Relaxed structures from a DFT study of these cases:
- Ca5Ti4O13 (Cmc21)
- Ruddlesden-Popper Ca5Ti4O13; stress-free
- perovskite CaTiO3; stress-free
- rock-salt CaO; stress-free

They can include metastable forms, forms that only their symmetry keeps from distorting, and reference structures, such as a clean host or a free molecule. Many lattices were held, and may come from another functional. Learned potentials proposed many of the starting structures, and made any amorphous part.

A crystal, started in the Ruddlesden–Popper n = 4 structure (Ca5Ti4O13), loosely relaxed in PBEsol with the lattice free:
{"group": "Cmc2_1", "cell": {"a": 34.391, "b": 5.404, "c": 5.43}, "sites": [["Ca", "4a", 0, 0.257, 0.5535], ["Ca", "8b", 0.1091, 0.2539, 0.4908], ["Ca", "8b", 0.2149, 0.2411, 0.4559], ["O", "4a", 0, 0.1743, 0.9827], ["O", "8b", 0.0467, 0.4558, 0.2961], ["O", "8b", 0.063, 0.0408, 0.7119], ["O", "8b", 0.1101, 0.3195, 0.0082], ["O", "8b", 0.1579, 0.0365, 0.2894], ["O", "8b", 0.1729, 0.4612, 0.7126], ["O", "8b", 0.221, 0.1846, 0.0213], ["Ti", "8b", 0.055, 0.2462, 0.0205], ["Ti", "8b", 0.1663, 0.2475, 0.9814]]}

A crystal, started in the Ruddlesden–Popper n = 4 structure (Ca5Ti4O13), loosely relaxed in PBEsol with the lattice free:
{"group": "Cc", "cell": {"a": 34.48, "b": 5.382, "c": 5.43, "beta": 90.58}, "sites": [["Ca", "4a", 0.0335, 0.241, 0.0279], ["Ca", "4a", 0.1394, 0.2534, 0.0054], ["Ca", "4a", 0.2482, 0.2575, 0.9489], ["Ca", "4a", 0.3573, 0.2438, 0.0415], ["Ca", "4a", 0.4627, 0.2407, 0.9689], ["O", "4a", 0.0273, 0.1857, 0.4665], ["O", "4a", 0.0755, 0.462, 0.7752], ["O", "4a", 0.0902, 0.0372, 0.2], ["O", "4a", 0.1382, 0.3187, 0.4837], ["O", "4a", 0.1852, 0.0411, 0.7837], ["O", "4a", 0.2016, 0.4562, 0.2009], ["O", "4a", 0.2482, 0.1729, 0.5161], ["O", "4a", 0.2942, 0.4579, 0.206], ["O", "4a", 0.312, 0.0406, 0.7897], ["O", "4a", 0.358, 0.3266, 0.4834], ["O", "4a", 0.4048, 0.0395, 0.7967], ["O", "4a", 0.4212, 0.4613, 0.2185], ["O", "4a", 0.4687, 0.1835, 0.5273], ["Ti", "4a", 0.0821, 0.2478, 0.5069], ["Ti", "4a", 0.1933, 0.2463, 0.4783], ["Ti", "4a", 0.3033, 0.2501, 0.4958], ["Ti", "4a", 0.4141, 0.2498, 0.4974]]}

A crystal, started in the Ruddlesden–Popper n = 4 structure (Ca5Ti4O13), relaxed in PBEsol with the lattice free:
{"group": "Cmc2_1", "cell": {"a": 34.442, "b": 5.358, "c": 5.442}, "sites": [["Ca", "4a", 0, 0.2576, 0.4546], ["Ca", "8b", 0.1092, 0.243, 0.5399], ["Ca", "8b", 0.215, 0.2433, 0.453], ["O", "4a", 0, 0.172, 0.0172], ["O", "8b", 0.0461, 0.4582, 0.7052], ["O", "8b", 0.064, 0.041, 0.2873], ["O", "8b", 0.11, 0.3269, 0.9783], ["O", "8b", 0.1568, 0.041, 0.2907], ["O", "8b", 0.1734, 0.4592, 0.7085], ["O", "8b", 0.2208, 0.1824, 0.0185], ["Ti", "8b", 0.0552, 0.2507, 0.9996], ["Ti", "8b", 0.1661, 0.2492, 0.9882]]}

A crystal, started in the Ruddlesden–Popper n = 4 structure (Ca5Ti4O13), relaxed in r2SCAN+rVV10 with the lattice free:
{"group": "Cmc2_1", "cell": {"a": 34.556, "b": 5.368, "c": 5.434}, "sites": [["Ca", "4a", 0, 0.2572, 0.4561], ["Ca", "8b", 0.1092, 0.2437, 0.537], ["Ca", "8b", 0.215, 0.2431, 0.4573], ["O", "4a", 0, 0.1736, 0.0159], ["O", "8b", 0.0463, 0.4585, 0.7057], ["O", "8b", 0.0637, 0.0409, 0.2873], ["O", "8b", 0.1099, 0.3246, 0.9795], ["O", "8b", 0.1569, 0.0401, 0.289], ["O", "8b", 0.1729, 0.46, 0.7089], ["O", "8b", 0.2207, 0.1862, 0.0158], ["Ti", "8b", 0.0551, 0.2503, 0.9979], ["Ti", "8b", 0.1658, 0.2499, 0.9906]]}

A crystal, started in the Ruddlesden–Popper n = 4 structure (Ca5Ti4O13), relaxed in LDA with the lattice free:
{"group": "Cmc2_1", "cell": {"a": 34.099, "b": 5.3, "c": 5.391}, "sites": [["Ca", "4a", 0, 0.2588, 0.4514], ["Ca", "8b", 0.1094, 0.2421, 0.5424], ["Ca", "8b", 0.2152, 0.2439, 0.452], ["O", "4a", 0, 0.1691, 0.0185], ["O", "8b", 0.0458, 0.4569, 0.7045], ["O", "8b", 0.0643, 0.0424, 0.289], ["O", "8b", 0.1101, 0.3292, 0.9773], ["O", "8b", 0.1565, 0.0423, 0.2907], ["O", "8b", 0.1735, 0.4582, 0.7067], ["O", "8b", 0.221, 0.1812, 0.0189], ["Ti", "8b", 0.0551, 0.2503, 0.9982], ["Ti", "8b", 0.166, 0.2496, 0.9902]]}
